Calculated properties

When a pair made of a N dopant on an O site and a C dopant on an O site in α-quartz SiO2 (lowest-energy configuration for each charge state) is calculated with HSE (remark: depends on the cell's size; not checked against measurements), the pressure coefficient of the (+1/0) charge transition level with respect to the valence band edge is 47 meV/GPa and the shift per unit pressure of the (+1/0) trap depth measured from the conduction band edge, E_C − E_T is 58 meV/GPa.